r2SCAN meta-GGA gives NaMg5O5F (P4/mmm) a volume of 9.7 Å³ per atom.